Calculated properties

| Compound | Space group | Theory | Result | lab value |
|---|---|---|---|---|
| Ba2BiFeS5 | Pnma | r2SCAN | formation energy -1.4 eV/atom | - |
| Gd2O3 | Ia-3 | r2SCAN+D3 | formation energy -3.8 eV/atom | formation enthalpy = -1819.6 kJ/mol, or -3.7718 eV/atom (298.15 K) |
| TlSe-type thallium monosulfide | - | PBE | computed Eg 0.7 eV | band gap = 0.9 eV |
| K2Mn(SO4)2·2H2O | P-1 | vdW-DF2 | m_spin(Mn) 4.22 μB | - |